Computed values

According to DFT-HSE06, Cd substituting for Ga (site 2 of 3) in Ag3Ga2AlSe6 (space group I-4) (1 in 4) has a theoretical largest eigenvalue gap in the neighborhood of the Fermi level of 1.638 eV and a theoretical HOMO-LUMO gap of 0.000 eV.